Calculated properties

Calculations on a (110) slab of intermetallic Ca2LaCu (No. 99) (slab thickness = 10.2 Å) with vdW-DF3-opt1 yield a work function φ of 3.00 eV.
With r2SCAN meta-GGA, we obtain for a neutral As vacancy (site 1 of 2) in CdHg4As2I4 (P21) (44-atom cell, from the pure elements) (remark: doubtful: it includes the strain energy of another functional's geometry) a defect formation energy of 1.85 eV.
With r2SCAN meta-GGA, we obtain for MnPbTeO6 (No. 149) (remark: not the ground state) a formation energy of -1.52 eV/atom.
Calculations on Zr substituting for Sr in cubic SrTiO3 (Pm-3m) (25% Zr) with revTPSS (remark: doubtful: the cells may differ in a second way, such as a distortion that only some of them made, so their differences needn't come from the stated change) yield a total magnetization of the cell of 0.024 Bohr magnetons and a max. atomic spin moment ms of 0.009 Bohr magnetons.
With r2SCAN meta-GGA, we obtain for a (0001) film of intermetallic Ag4Cu (roughly 11 Å in thickness, a {111} face of the cubic parent, outermost silver substituted with palladium) a density of states within about 0.2 eV of the Fermi energy of 0.469 states/eV per atom.
With DFT (PBEsol), we obtain for the (010) surface of Ga3NAsSb (Imm2) (7.8 Å film) a work function φ of 3.90 eV.
Calculations on an Ag-for-Cu substitution (Ag_Cu) (4-fold site) in copper indium oxide (Cu3InO6) (No. 65) (substituted fraction x = 1/9) with HSE06 hybrid DFT yield a density of states within about 0.4 eV of the Fermi energy of 0.003 states/eV per atom, a total magnetization of the cell of 12 Bohr magnetons and a max. atomic spin moment ms of 1.083 Bohr magnetons.
With HSE06 hybrid DFT, we obtain for an In-for-Sn substitution (In_Sn) in rhombohedral CdSnO3 (substituted fraction x = 1/8) a calculated largest eigenvalue gap in the neighborhood of the Fermi level of 2.264 eV, a calculated E_gap (HOMO-LUMO) of 0.000 eV, a total magnetization of the cell of 1 Bohr magnetons and a max. atomic spin moment ms of 0.128 Bohr magnetons. Experiment gives undoped CdSnO3 (ilmenite, R-3) a band gap of 3.07 eV.